{"formula": "melt-quenched amorphous Se-As-Ge (40 at.% As and 18 at.% Ge, balance Se)", "xc": "r2SCAN+rVV10", "remark": "a learned potential made the glass", "average As Born effective charge Z* [e]": 0.44, "average Ge Born effective charge Z* [e]": 2.20, "average Se Born effective charge Z* [e]": -1.34}